Calculated properties

rev-vdW-DF2 predicts that one Ni atom filling a single Ti vacancy 4.7 Å beneath the Si-terminated (111) facet of TiSi2 (C54) (indices refer to a cell with a < b < c) (remark: this method missed its lab check on pure metals; the clean surface is partly reconstructed) has a substitutional incorporation energy of Ni from its ferromagnetic elemental solid, with the displaced Ti placed in solid Ti of 2.04 eV. r2SCAN+rVV10 on rescaled rev-vdW-DF2 geometries predicts that substitutional F at a site 1.8 Å below the Cu(100) surface (remark: the same calculation in rev-vdW-DF2 missed its lab check on pure metals; metastable, as the impurity lies over 1 eV lower away from the site) has a ΔE for host + HF(g) → host with F replacing one Cu + ½ H2(g) + Cu(s) of 1.84 eV and a solute segregation energy (zero at the corresponding site 5.4 Å deep, negative where this site is more stable) of -0.04 eV. r2SCAN+rVV10 on rescaled rev-vdW-DF2 geometries predicts that substitutional As at a top-layer Al site of the Al/Ni-terminated NiAl(110) surface (remark: the same calculation in rev-vdW-DF2 missed its lab check on pure metals) has an As-on-Al defect formation energy E_f (chemical potentials: gas-phase AsH3 − 3/2 H2 for As, elemental solid for Al) of -0.43 eV and a solute segregation energy (zero at the corresponding site 4.2 Å deep, negative where this site is more stable) of -1.62 eV. rev-vdW-DF2 gives substitutional As at a site 4.6 Å below the Ru(10-10) surface (remark: this method missed its lab check on pure metals) an As-on-Ru defect formation energy E_f (chemical potentials: gas-phase AsH3 − 3/2 H2 for As, elemental solid for Ru) of 0.09 eV.